First-principles data

Compound & System & Theory & Shortest Te–H distance [Å] & Te–N distance [Å] \\
\hline
gaseous TeH(NHtBu)⁻ & doublet, in loosely held pieces, anion of: (tert-butylamido)hydridotellurium & ωB97X-D3(BJ) & 1.662 & 3.984 \\